Calculated properties

- AsTe (Fm-3m): HISS volume per atom 24.9 Å^3/atom
- TaNbMo2 (Cmm2), (010) surface, 6.9 Å film: HSE12 (remark: doubtful: it includes the strain energy of another functional's geometry) surface formation energy 3.01 J/m2
- TaBiBa2O6 (R-3), lithium substitutional on tantalum, 1 out of 4: r²SCAN substitution energy E_sub 8.40 eV
- NiMgO3 (R-3): PBEsol+DMFT largest long-lived d-shell local moment in the paramagnetic state 0.000 μB, maximum equal-time d-shell moment 1.181 μB
- B2 IrYb (110), film 13.9 angstroms in thickness: r²SCAN electron work function 3.60 eV
- Pb2CdS3 (Immm): GGA-PBEsol volume per atom 23.7 Å^3/atom
- MgO2 (Pa-3), Re substituting for Mg, 1 in 8: r²SCAN (remark: doubtful) substitution energy E_sub 3.02 eV
- ZrHfN2 (010) (Pmmn), film 6.8 angstroms in thickness: GGA-PBEsol surface formation energy 1.67 J/m2
- MnPbLi2Cl6 (R-3): HSE single-crystal elastic constant C44 12.42 GPa, highest spin moment of any atom 4.621 μB, Poisson's ratio (Hill) 0.314, isotropic aggregate V_P 3.674 km/s, v_t (polycrystal) 1.914 km/s, Debye temperature derived from elastic moduli 219.8 K
- IrCu8 (I4/mmm), (110) surface, 10.8 Å film: r²SCAN N(E) within ~0.2 eV of E_F 0.426 states/eV per atom
- InAg8Au2 (C2/m): AM05 N(E) within ~0.4 eV of E_F 0.266 states/eV per atom
- Zn2MgSrSi2 (11-20) (P-3m1), film 6.3 angstroms in thickness: MS-PBEl electron work function 3.89 eV
- Ga2InCdAu7 (C2): DFT-LDA (remark: doubtful: it includes the strain energy of another functional's geometry) formation enthalpy -0.15 eV/atom
- AlGa2Sb3 (100) (Cmc21), film 19.4 angstroms in thickness: HSEsol calculated bandgap energy 1.24 eV
- AuMoV2 (110) (P4/mmm), film 4.4 angstroms in thickness: HSE calculated bandgap energy 0.00 eV
- Pt2Au (I4/mmm), (110) surface, 7.9 Å film: BEEF-vdW electron work function 5.73 eV
- Au2Ni, (001)-oriented film, thickness ≈ 13 Å, Ag substituted for the outermost Au: r²SCAN calculated bandgap energy 0.00 eV
- Mo2Cu3O9 (P-1), hydrogen substitutional on oxygen (site 3 of 9), 1 out of 18: AK13 total spin moment m_s of the cell 4.999 μB, highest spin moment of any atom 0.576 μB
- TiAl2 (I41/amd), Ta substituting for Ti, 1 in 8: DFT-LDA (remark: doubtful: it includes the strain energy of another functional's geometry) substitution energy E_sub 0.56 eV
- AuV6 (R-3): HSE (remark: doubtful: it includes the strain energy of another functional's geometry) formation enthalpy -0.08 eV/atom
- Zn6AuPd2 (10-10) (P-62m), film 19.1 angstroms in thickness: GGA-PBEsol calculated bandgap energy 0.00 eV
- SnSr2Sb2 (100) (P4/mbm), film 12.3 angstroms in thickness: r²SCAN average distance from each atom to its closest neighbor 3.115 Å, z_max − z_min of the slab's atomic positions 10.64 Å, minimum atomic pair distance r_min 2.874 Å
- Al4Ga2AsSb5 (C2), germanium substitutional on antimony (site 2 of 5), 1 out of 15: HSE substitution energy E_sub 1.21 eV
- SnZn3Pb4Se4Te4 (C2/m): GGA-PBEsol calculated bandgap energy 0.00 eV